DFT (PBEsol) gives the (100) facet of FeNi<sub>4</sub>Pd [C2/m] (slab thickness = 11.3 Å) a net magnetization of 0.96 Bohr magnetons per atom.
HISS predicts that the (11-20) surface of NiF3 [R-3] (4.8 Å film) has a net magnetization of 0.25 Bohr magnetons per atom.
r2SCAN meta-GGA gives Ce<sub>2</sub>O<sub>2</sub>S [P-3m1] a net magnetization of 0.40 Bohr magnetons per atom.
r2SCAN+rVV10 predicts that BiFeO<sub>6</sub>Pb<sub>2</sub> [C2/m] (remark: not the ground state) has a net magnetization of 0.30 Bohr magnetons per atom.
MVS predicts that Y5MoWS12 [C2] (remark: doubtful: a missing or small moment may come from starting with too little spin, or none) has a net magnetization of 0.05 Bohr magnetons per atom.
DFT (PBEsol) gives the (11-20) surface of RuNiCu2 [R3m] (3.9 Å film) a net magnetization of 0.18 Bohr magnetons per atom.
optB88-vdW gives the (100) facet of FMnO<sub>3</sub>Sr<sub>2</sub> [P4/nmm] (slab thickness = 7.6 Å) (remark: not the ground state) a net magnetization of 0.57 Bohr magnetons per atom.
DFT (PBEsol) gives the (001) facet of CoCu<sub>8</sub> [I4/mmm] (slab thickness = 5.3 Å) a net magnetization of 0.15 Bohr magnetons per atom.
HSE06 hybrid DFT gives the (10-11) facet of Ti<sub>2</sub>V<sub>4</sub>W<sub>3</sub> [P-3m1] (slab thickness = 10.2 Å) a net magnetization of 0.76 Bohr magnetons per atom.
DFT (PBEsol) predicts that the (110) facet of Co<sub>5</sub>Fe [P4/mmm] (slab thickness = 3.5 Å) has a net magnetization of 1.97 Bohr magnetons per atom.
HSE06 hybrid DFT gives the (100) surface of Sr2CuFeO3S [P4/nmm] (7.7 Å film) (remark: doubtful: a reported test of magnetic order or of stability may not show what is said of it) a net magnetization of 0.62 Bohr magnetons per atom.
BEEF-vdW gives the (0001) facet of CoIr<sub>2</sub>Ti<sub>4</sub> [R-3m] (slab thickness = 13.8 Å) a net magnetization of 0.15 Bohr magnetons per atom.
HSE06 hybrid DFT gives the (11-20) facet of calcium ruthenium trioxide (CaRuO<sub>3</sub>) [R-3c] (slab thickness = 11.0 Å) a net magnetization of 0.40 Bohr magnetons per atom.
r2SCAN meta-GGA gives Mn6WCr [Amm2] (remark: doubtful) a net magnetization of 0.47 Bohr magnetons per atom.
r2SCAN meta-GGA predicts that the (100) facet of PuRu<sub>2</sub>Si<sub>2</sub> [I4/mmm] (slab thickness = 4.1 Å) has a net magnetization of 0.95 Bohr magnetons per atom.
DFT-LDA predicts that the (010) facet of MnSbTi [Pnma] (slab thickness = 5.7 Å) (remark: doubtful) has a net magnetization of 0.75 Bohr magnetons per atom.
DFT-LDA gives FeIr<sub>2</sub>Rh [I4/mmm] a net magnetization of 0.69 Bohr magnetons per atom.
SOGGA11 predicts that Fe<sub>4</sub>GaInNi [Cm] has a net magnetization of 1.20 Bohr magnetons per atom.
HISS gives the (11-20) facet of Cl<sub>6</sub>Mn<sub>2</sub>Pb [P-31m] (slab thickness = 12.9 Å) a net magnetization of 1.11 Bohr magnetons per atom.
HSE06 hybrid DFT gives the (110) facet of Co<sub>3</sub>Pt<sub>5</sub> [P4/mmm] (slab thickness = 9.5 Å) (remark: doubtful: the cells may be in different spin or electronic states, so their differences needn't come from the stated change) a net magnetization of 1.04 Bohr magnetons per atom.
rVV10 predicts that Te<sub>6</sub>V<sub>2</sub>Zr [C2/m] has a net magnetization of 0.31 Bohr magnetons per atom.
optPBE-vdW gives the (010) facet of AgSrTe<sub>3</sub>V [P2<sub>1</sub>/m] (slab thickness = 8.4 Å) a net magnetization of 0.33 Bohr magnetons per atom.
r2SCAN meta-GGA gives the (100) surface of Co3Ni [I4/mmm] (3.5 Å film) a net magnetization of 1.66 Bohr magnetons per atom.
r2SCAN meta-GGA gives Au<sub>2</sub>V [Cmcm] a net magnetization of 0.70 Bohr magnetons per atom.